First-principles data

compound  system  theory  remark  result
disordered RuO2 layer on Ru(0001), with 3.8 OH per nm² (a model of ruthenium's native oxide), carrying the product of O-H* + RuO4 → O-RuO3(OH)*  reaction RuO3(OH)* + H2 → RuHO2(OH)2*, 1.57 nm² cell  r2SCAN+rVV10  one patch of a glass that a learned potential made; the reference surface relaxed to a lower form; the surface rearranged as it relaxed  H–O separation at the saddle point for the bond that forms 1.29 Å; Ru–H separation at the saddle point for the bond that forms 1.86 Å; interatomic H–H distance at the TS for a bond that breaks 0.93 Å; TS imaginary frequency (lower bound) 1275 cm^-1
clean TiN (100) facet  reaction CH3O3S* + H2 → MeSO3H + H* at a full inhibitor layer of methanesulfonic acid (bound by MeSO3H → CH3SO3* + ½ H2; 5.6 per nm²), 1.78 nm² supercell, gas pressure 10 Pa  transition-state theory on rev-vdW-DF2//r2SCAN+rVV10  r2SCAN+rVV10 missed its lab check on layers' densities and losses  Arrhenius parameter E_a for the rate constant from the adsorbed state at 250 °C 2.60 eV; log10 k_fwd (k_fwd in s⁻¹, adsorbed reactant) at 250 °C -14.7; log10 of the rate constant of the reverse reaction in s⁻¹ at 250 °C 9.1; Arrhenius activation energy for desorption of the gaseous product at 250 °C 0.91 eV; log10 of the first-order rate constant for desorption of the gaseous product in s⁻¹ at 250 °C 11.1; log10 of the reaction probability per impingement at T = 250 °C -27.5
clean NiAl (110) facet  reaction [C4H9S]* + HfCl4 → Cl* + [C4H9S]HfCl3 at a full inhibitor layer of butanethiol (bound by BuSH → C4H9S* + ½ H2; 6.5 per nm²), lateral cell area: 0.92 nm²  optB88-vdW//r2SCAN+rVV10  not checked against measurements  reaction energy to the adsorbed products, relative to the separated reactants -0.27 eV
non-crystalline HfO2 with 6.7 surface OH groups per square nanometer  reaction [C6H5N]H* + Y(MeCp)3 → [C6H5N]Y(MeCp)2* + MeCpH (Y(MeCp)3 = tris(methylcyclopentadienyl)yttrium) at a full inhibitor layer of aniline (bound by aniline + OH* → C6H6N* + H2O; 4.2 per nm²), less one molecule per cell,, lateral cell area: 1.19 nm²  r2SCAN+rVV10  not checked against measurements; an unconfirmed saddle; one patch of a glass that a learned potential made  E_TS relative to the separated reactants 1.36 eV; activation energy from the adsorbed state 2.35 eV
methylated amorphous SiO2 (a model of SiOCH), with 2.8 Si-CH3 and 1.4 OH per nm²  reaction O-H* + Mn(EtCp)2 → O-Mn(EtCp)* + EtCpH (Mn(EtCp)2 = bis(ethylcyclopentadienyl)manganese), 1.45 nm² cell  r2SCAN+rVV10  this method missed its lab check on barriers; includes a change of spin, on which the methods differ by about 1 eV; one patch of a glass that a learned potential made; the slab may have a lower form  activation energy from the adsorbed state 0.57 eV
clean W(110)  tetrakis(dimethylamido)hafnium adsorbed on a full inhibitor layer of acetone (bound by acetone → C3H5O* + ½ H2; 4.7 per nm²), less one molecule per cell,, lateral cell area: 1.48 nm²  transition-state theory on r2SCAN+rVV10  not checked against measurements; with estimated vibrations  Arrhenius activation energy of molecular desorption at 250 °C 0.84 eV; log10(A_des / s⁻¹) for molecular desorption at 250 °C 19.1; decadic logarithm of the molecular desorption rate constant in s⁻¹ at 150 °C 9.1; decadic logarithm of the molecular desorption rate constant in s⁻¹ at 250 °C 11.0; decadic logarithm of the molecular desorption rate constant in s⁻¹ at 350 °C 12.3
bare (001) face of TiSi2 in the C54 structure (Strukturbericht notation)  reaction Ru(PhEt)(Et-chd) → C16H21Ru* + H* (by C-H scission, with further changes of bonds; Ru(PhEt)(Et-chd) = (1-ethyl-1,4-cyclohexadiene)(ethylbenzene)ruthenium), lateral cell area: 1.57 nm²  optB88-vdW//r2SCAN+rVV10  not checked against measurements; other bonds change too; the slab has a lower form  reaction energy to the adsorbed products, relative to the separated reactants -2.91 eV
bare Mo(110)  reaction C4H10N* → C4H9* + HN* at a full inhibitor layer of butylamine (bound by BuNH2 → C4H10N* + ½ H2; 5.9 per nm²), 1.54 nm² cell  transition-state theory on rev-vdW-DF2//r2SCAN+rVV10  r2SCAN+rVV10 missed its lab check on layers' densities and losses; the loss may only thin the layer; the products may lie far above their lowest places; the top and products are at different molecules of the layer; with estimated vibrations  log10 of the net turnover frequency in s⁻¹ at 350 °C, neglecting competing reactions 3.7; log10 of the net turnover frequency in s⁻¹ at 450 °C, neglecting competing reactions 3.8
clean Cu(111)  Si(NCO)4 adsorbed on a full inhibitor layer of butanethiol (bound by BuSH → C4H9S* + ½ H2; 6.1 per nm²), 1.48 nm² supercell, gas pressure 10 Pa  transition-state theory on r2SCAN+rVV10  not checked against measurements; with estimated vibrations  log10 of the equilibrium site occupancy (fraction of sites) by the intact molecule at 250 °C, neglecting reactions -10.7
a-TiO2 (4.1 OH/nm²) bearing O-MoOCl3* from O-H* + MoOCl4 → O-MoOCl3* + HCl  reaction MoOCl3* + H2 → MoHCl3(OH)*, 1.46 nm² supercell, gas pressure 10 Pa  transition-state theory on optB88-vdW//r2SCAN+rVV10  not checked against measurements; one patch of a glass that a learned potential made; the product can fall back, so it assumes a further step that takes 1 s; with estimated vibrations  log10 of the net turnover frequency in s⁻¹ at 150 °C, neglecting competing reactions -19.0; log10 of the net turnover frequency in s⁻¹ at 250 °C, neglecting competing reactions -17.3; log10 of the net turnover frequency in s⁻¹ at 350 °C, neglecting competing reactions -16.2; log10 of the net turnover frequency in s⁻¹ at 450 °C, neglecting competing reactions -15.3
amorphous Ta2O5 with 4.7 OH per nm²  reaction O-H* + MoCp2H2 → O-MoH(C5H5)2* + H2 (MoCp2H2 = bis(cyclopentadienyl)dihydridomolybdenum), 1.27 nm² cell, gas at 10 Pa  transition-state theory on ωB97M-V//r2SCAN+rVV10  r2SCAN+rVV10 missed its lab check on sticking probabilities; a lower path may exist; a structure isn't fully relaxed; one patch of a glass that a learned potential made; the slab has a lower form  log10 of the net turnover frequency in s⁻¹ at 150 °C, neglecting competing reactions -5.2; log10 of the net turnover frequency in s⁻¹ at 250 °C, neglecting competing reactions -2.2; log10 of the net turnover frequency in s⁻¹ at 350 °C, neglecting competing reactions -1.8; log10 of the net turnover frequency in s⁻¹ at 450 °C, neglecting competing reactions -1.7
clean Ru(0001)  reaction Ru(tmm)(CO)3 → C7H5O3Ru* + H* (by C-H scission; Ru(tmm)(CO)3 = tricarbonyl(trimethylenemethane)ruthenium) at a full inhibitor layer of imidazole (bound by imidazole → C3H3N2* + ½ H2; 4.4 per nm²), less one molecule per cell,, 1.57 nm² supercell, gas pressure 10 Pa  transition-state theory on rev-vdW-DF2//r2SCAN+rVV10  not checked against measurements; assumes that the H is carried off; the top may be a constrained point on the way into the layer; with estimated vibrations  log10 of the net turnover frequency in s⁻¹ at 150 °C, neglecting competing reactions -1.8; log10 of the net turnover frequency in s⁻¹ at 250 °C, neglecting competing reactions -1.7; log10 of the net turnover frequency in s⁻¹ at 350 °C, neglecting competing reactions -1.6
amorphous MoO3, OH coverage 4.1 nm⁻² (native MoOx model)  reaction O-H* + MoCl5 → O-MoCl4* + HCl at a full inhibitor layer of acetic acid (bound by AcOH + OH* → C2H3O2* + H2O; 4.1 per nm²), less one molecule per cell,, 1.46 nm² supercell, gas pressure 10 Pa  transition-state theory on optB88-vdW//r2SCAN+rVV10  not checked against measurements; from a constrained structure, not a true saddle; one patch of a glass that a learned potential made; the products lie above the transition state; the reference layer relaxed to a lower form; with estimated vibrations  Arrhenius parameter E_a for the rate constant from the adsorbed state at 400 °C 0.45 eV; log10 k_fwd (k_fwd in s⁻¹, adsorbed reactant) at 400 °C 9.9
clean c-TaN(100), distorted  full inhibitor layer of ethanol (bound by EtOH → C2H5O* + ½ H2), 1.54 nm² supercell, coverage of 7.8 molecules/nm²  RPBE//r2SCAN+rVV10  r2SCAN+rVV10 missed its lab check on layers' densities and losses; its electronic state is in doubt  mean ΔE_r per molecule -0.67 eV
non-crystalline InGaZnO4 with 6.9 surface OH groups per square nanometer  reaction O-H* + Hf(NEtMe)4 → O-Hf(NEtMe)3* + HNEtMe (Hf(NEtMe)4 = tetrakis(ethylmethylamido)hafnium), 2.33 nm² supercell, gas pressure 10 Pa  transition-state theory on rev-vdW-DF2//r2SCAN+rVV10  this method missed its lab check on sticking probabilities; includes a rearrangement of the surface; one patch of a glass that a learned potential made; other bonds change too; the adsorbed molecule has a nearly broken bond; the slab has a lower form  Arrhenius parameter E_a for the rate constant from the adsorbed state at 250 °C 0.01 eV; log10 k_fwd (k_fwd in s⁻¹, adsorbed reactant) at 250 °C 12.7
a-Si3N4 slab terminated by NH2 (4.3 nm⁻²) and NH (4.3 nm⁻²)  HfCl4 adsorbed on a full inhibitor layer of (3-aminopropyl)triethoxysilane (bound by APTES → SiC9H22NO3* + H*; 1.7 per nm²), lateral cell area: 1.16 nm²  r2SCAN+rVV10  one patch of a glass that a learned potential made; the reference layer relaxed to a lower form; the slab has a lower form  nearest-neighbor distance from the molecule's Cl to surface H 2.27 Å; nearest-neighbor distance from the molecule's Hf to surface N 2.34 Å; height of the precursor's Hf relative to the undisturbed layer's topmost non-H atom -4.8 Å; net Bader charge of the adsorbed molecule -0.15 e